First-principles data

Cd1 Pb2 Se4 Sn1 (#166)
functional: DFT (r2SCAN)
B<sub>0</sub>: 56 GPa

Bi2 Hf1 O6 Pb1 (#146), on the lattice of CaBi2HfO6
functional: DFT (PBEsol)
B<sub>0</sub>: 97 GPa

Ba1 Ga2 Se2 Te2 (#66)
functional: PET-OMAD-S (machine-learned potential)
B<sub>0</sub>: 25 GPa

Mg1 Pb1 Se2 (#123)
functional: BEEF-vdW
B<sub>0</sub>: 48 GPa

C<sub>2</sub>H<sub>6</sub>P<sub>10</sub>S<sub>2</sub> (#2)
functional: rVV10
B<sub>0</sub>: 29 GPa

Ag1 F6 Rh1 (#148)
functional: SevenNet-0 (machine-learned potential)
remark: doubtful: it relaxed to a cell whose proportions differ from the given one's by over 8%
B<sub>0</sub>: 14 GPa

Cl2 H1 Tl1 (#11)
functional: rev-vdW-DF2
B<sub>0</sub>: 8 GPa

L12 PuAl<sub>3</sub>
functional: PET-OMat-S (machine-learned potential)
B<sub>0</sub>: 71 GPa

O3 Sn1 Zn1 (#155), on the lattice of ZnPbO3
functional: DFT (r2SCAN)
B<sub>0</sub>: 114 GPa

Mn3 Si1 (#223)
functional: DFT (PBEsol)
B<sub>0</sub>: 271 GPa

Hf1 N5 Ti2 W2 (#160)
functional: SevenNet-l3i5 (machine-learned potential)
remark: doubtful: it relaxed to a cell whose proportions differ from the given one's by over 8%
B<sub>0</sub>: 268 GPa

Al3 Fe2 Rh1 Ta3 (#189), on the lattice of Hf3RhFe2Al3
functional: DFT (PBEsol)
B<sub>0</sub>: 148 GPa

Sc6Te2S (C2/m)
functional: PET-OMat-S (machine-learned potential)
B<sub>0</sub>: 73 GPa

CsAuTeSe2 (C2/c)
functional: PET-OMat-S+D3(BJ) (machine-learned potential)
B<sub>0</sub>: 18 GPa

Cu4 Ga1 Y1 (#65)
functional: PET-OMat-S (machine-learned potential)
B<sub>0</sub>: 101 GPa

Au1 Cu1 S1 (#63)
functional: PET-MAD-S 1.6 (machine-learned potential)
B<sub>0</sub>: 61 GPa

ErLuNi2Ga4 (Amm2)
functional: MACE-MPA-0 (machine-learned potential)
B<sub>0</sub>: 95 GPa

Ru1 Sc1 Zn5 (#123)
functional: PET-OMat-S (machine-learned potential)
B<sub>0</sub>: 79 GPa

Hf1 Se10 Sn4 (#164)
functional: SevenNet-l3i5+D3(BJ) (machine-learned potential)
B<sub>0</sub>: 32 GPa

RuAl5 (P-3m1)
functional: DFT (r2SCAN)
B<sub>0</sub>: 113 GPa

Al2 Ge1 O6 Zn1 (#164)
functional: rev-vdW-DF2
B<sub>0</sub>: 85 GPa

Ag1 Ca1 Ga3 (#119)
functional: hybrid DFT (HSE06)
B<sub>0</sub>: 63 GPa

C<sub>3</sub>H<sub>3</sub>FN<sub>2</sub>O<sub>3</sub> (#11)
functional: rVV10
B<sub>0</sub>: 12 GPa

ScGa2YN4 (Pmm2)
functional: DFT (PBEsol)
B<sub>0</sub>: 148 GPa

Co2 N1 (#58)
functional: SevenNet-l3i5 (machine-learned potential)
B<sub>0</sub>: 269 GPa

ordered CdS<sub>0.75</sub>Te<sub>0.25</sub> (#6)
functional: DFT (r2SCAN)
B<sub>0</sub>: 54 GPa

Au3 O6 Y1 (#12)
functional: DFT (PBEsol)
B<sub>0</sub>: 106 GPa

CaMgZnSi2 (I-4m2), on the lattice of CaAgZnSi2
functional: hybrid DFT (HSE06)
B<sub>0</sub>: 80 GPa

Co4 Fe1 Mn4 Pt1 (#99)
functional: DFT (PBEsol)
B<sub>0</sub>: 219 GPa

Cu2 Hf1 Mn1 S4 (#42)
functional: DFT (PBEsol)
B<sub>0</sub>: 80 GPa

Ag2 Cl6 Ir1 (#148)
functional: rVV10
B<sub>0</sub>: 27 GPa

SrBa3Au4 (P3m1), on the lattice of SrCa3Au4
functional: DFT (r2SCAN)
B<sub>0</sub>: 27 GPa